PbMg3SSe3 (Pmm2) / LDA / volume per atom 27 Å^3/atom
Pb3Se4 (C2/m) / HSE06 / density of states N(E) averaged over approximately EF ± 0.2 eV 0.408 states/eV per atom